compound; case; method; remark; isotropic hf interaction constant a of ⁶⁹Ga [MHz]; ⁶⁹Ga anisotropic hyperfine parameter b (A∥ = a + 2b) [MHz]
hexagonal GaN; Ca dopant on a Ga site adjacent to a Mn dopant on a Ga site, charge +1, spin 1, about Cs symmetry, nucleus: Ga with 4 N at 1.92 to 2.02 Å, 3.17 Å from the atom with the most spin, mean of 2 alike; PBEsol on HSE06 geometries; the isotropic part lacks core polarization; 26.7; 2.46